compound & system & method & remark & ε$_{vert}$(0→+1) − E$_{VBM}$(a-InGaZnO$_4$) [eV] & Franck-Condon relaxation energy in charge state +1 after the vertical transition from 0 [eV] & ΔQ between the relaxed geometries of charge states +1 and 0 [amu^½ Å] \\
\hline
interstitial H atom in the vicinity of the a-Al$_2$O$_3$/a-InGaZnO$_4$ interface & 5.2 Å into the amorphous Al2O3 from interface 2, bonded to 1 O at charge +1, bonded to 3 Al at charge -1 & HSE06 & one site in one model; one charge is only metastable; this method missed its lab check; includes rebonding & 0.18 & 5.43 & 7.4 \\